Calculated properties

| compound | case | method | remark | result |
|---|---|---|---|---|
| wurtzite-type AlN with magnesium substituted on 16.7% and hafnium on 16.7% of the cation sites | stress-free, one quasi-random Al32Mg8Hf8N48 cell, single domain | LDA | not checked against measurements | elastic tensor component C11 306 GPa; elastic tensor component C12 144 GPa; elastic tensor component C13 127 GPa; elastic tensor component C33 216 GPa; elastic tensor component C44 96 GPa |
| Pca2₁ HfO2 with 3.12% Ta on cation sites and 1.56% N on anion sites | stress-free, one quasi-random Hf31TaO63N cell, single domain, axis 1 the long one and 3 along the polarization as counted from fluorite | r2SCAN+rVV10 | not checked against measurements | elastic tensor component C11 411 GPa; elastic tensor component C22 421 GPa; elastic tensor component C33 413 GPa; elastic tensor component C23 136 GPa; elastic tensor component C13 120 GPa; elastic tensor component C12 157 GPa |
| HfO2 (polar orthorhombic Pca2₁) doped with Sc on 6.25% of the cation sublattice and charge-balanced by vacancies on 1.56% of O sites | (111) film at +1% biaxial strain, one quasi-random Hf30Sc2O63 cell, single domain, axis 1 the long one and 3 along the polarization as counted from fluorite | LDA | not checked against measurements | elastic tensor component C11 390 GPa; elastic tensor component C22 399 GPa; elastic tensor component C33 399 GPa; elastic tensor component C23 133 GPa; elastic tensor component C13 121 GPa; elastic tensor component C12 153 GPa |
| polar orthorhombic (Pca2_1) HfO2, Y on 12.5% of cation sites, Si on 6.25% of cation sites, compensating O vacancies on 3.12% of O sites | stress-free, one quasi-random Hf26Y4Si2O62 cell, single domain, axis 1 the long one and 3 along the polarization as counted from fluorite | r2SCAN+rVV10 | not checked against measurements; the polar phase is strongly distorted | elastic tensor component C11 251 GPa; elastic tensor component C22 353 GPa; elastic tensor component C33 339 GPa; elastic tensor component C23 105 GPa; elastic tensor component C13 74 GPa; elastic tensor component C12 91 GPa |
| wurtzite-type ZnO with sodium substituted on 8.33% and aluminum on 8.33% of the cation sites | stress-free, one quasi-random Zn40Na4Al4O48 cell, single domain | r2SCAN | not checked against measurements | elastic tensor component C11 191 GPa; elastic tensor component C12 113 GPa; elastic tensor component C13 100 GPa; elastic tensor component C33 187 GPa; elastic tensor component C44 37 GPa |
| wurtzite Al0.83Sc0.17N with Ga on 16.7% of the cation sites | stress-free, one quasi-random Al32Sc8Ga8N48 cell, single domain | LDA | not checked against measurements | elastic tensor component C11 339 GPa; elastic tensor component C12 150 GPa; elastic tensor component C13 128 GPa; elastic tensor component C33 286 GPa; elastic tensor component C44 99 GPa |
| polar orthorhombic (space group No. 29) Hf0.5Zr0.5O2 with Sn on 6.25% of cation sites and uncompensated V_O on 3.12% of the O sublattice | stress-free, one quasi-random Hf15Zr15Sn2O62 cell, single domain, axis 1 the long one and 3 along the polarization as counted from fluorite | LDA | not checked against measurements | elastic tensor component C11 367 GPa; elastic tensor component C22 352 GPa; elastic tensor component C33 350 GPa; elastic tensor component C23 119 GPa; elastic tensor component C13 111 GPa; elastic tensor component C12 137 GPa |
| wurtzite Al0.67Sc0.33N doped with 33.3% Ga on the cation sites | stress-free, one quasi-random Sc16Al16Ga16N48 cell, single domain | r2SCAN+rVV10 | not checked against measurements | elastic tensor component C11 300 GPa; elastic tensor component C12 147 GPa; elastic tensor component C13 130 GPa; elastic tensor component C33 224 GPa; elastic tensor component C44 89 GPa |
| polar orthorhombic (Pca21) Hf0.5Zr0.5O2 with Al on 6.25% of the cation sites and Ta on 6.25% of the cation sites | stress-free, one quasi-random Hf14Zr14Al2Ta2O64 cell, single domain, axis 1 the long one and 3 along the polarization as counted from fluorite | r2SCAN+rVV10 | not checked against measurements | elastic tensor component C11 337 GPa; elastic tensor component C22 392 GPa; elastic tensor component C33 391 GPa; elastic tensor component C23 130 GPa; elastic tensor component C13 96 GPa; elastic tensor component C12 127 GPa |
| polar orthorhombic (Pca2_1) ZrO2, Al on 6.25% of cation sites, Sc on 6.25% of cation sites, compensating O vacancies on 3.12% of O sites | stress-free, one quasi-random Zr28Al2Sc2O62 cell, single domain, axis 1 the long one and 3 along the polarization as counted from fluorite | PBEsol | not checked against measurements; a more distorted form of the stress-free polar phase is lower | elastic tensor component C11 289 GPa; elastic tensor component C22 358 GPa; elastic tensor component C33 357 GPa; elastic tensor component C23 123 GPa; elastic tensor component C13 102 GPa; elastic tensor component C12 121 GPa |
| wurtzite-type GaN with zinc substituted on 8.33% and hafnium on 8.33% of the cation sites | (0001) film at 0% biaxial strain, one quasi-random Ga40Zn4Hf4N48 cell, single domain | r2SCAN+rVV10 | not checked against measurements | elastic tensor component C11 330 GPa; elastic tensor component C12 139 GPa; elastic tensor component C13 109 GPa; elastic tensor component C33 336 GPa; elastic tensor component C44 86 GPa |
| wurtzite-type GaN with calcium substituted on 16.7% and titanium on 16.7% of the cation sites | (0001) film at -2% biaxial strain, one quasi-random Ga32Ca8Ti8N48 cell, single domain | PBEsol | not checked against measurements | elastic tensor component C11 263 GPa; elastic tensor component C12 136 GPa; elastic tensor component C13 114 GPa; elastic tensor component C33 263 GPa; elastic tensor component C44 56 GPa |
| polar orthorhombic (Pca21) ZrO2 with Sr on 3.12% of the cation sites and W on 3.12% of the cation sites | stress-free, one quasi-random Zr30SrWO64 cell, single domain, axis 1 the long one and 3 along the polarization as counted from fluorite | r2SCAN | not checked against measurements | elastic tensor component C11 287 GPa; elastic tensor component C22 363 GPa; elastic tensor component C33 354 GPa; elastic tensor component C23 118 GPa; elastic tensor component C13 80 GPa; elastic tensor component C12 109 GPa |
| wurtzite AlN doped with 4.17% Dy on the cation sites | stress-free, one quasi-random Al46Dy2N48 cell, single domain | r2SCAN+rVV10 | not checked against measurements | elastic tensor component C11 382 GPa; elastic tensor component C12 139 GPa; elastic tensor component C13 112 GPa; elastic tensor component C33 358 GPa; elastic tensor component C44 114 GPa |
| wurtzite-type AlN with calcium substituted on 33.3% and vanadium on 16.7% of the cation sites | stress-free, one quasi-random Al24Ca16V8N48 cell, single domain | r2SCAN | not checked against measurements | elastic tensor component C11 151 GPa; elastic tensor component C12 60 GPa; elastic tensor component C13 76 GPa; elastic tensor component C33 179 GPa; elastic tensor component C44 37 GPa |
| wurtzite-structure AlN with an overall cation-site Y fraction of 25% and the dopants placed only in every other basal plane | stress-free, Al36Y12N48 cell, single domain | r2SCAN+rVV10 | not checked against measurements | elastic tensor component C11 279 GPa; elastic tensor component C12 124 GPa; elastic tensor component C13 116 GPa; elastic tensor component C33 277 GPa; elastic tensor component C44 64 GPa |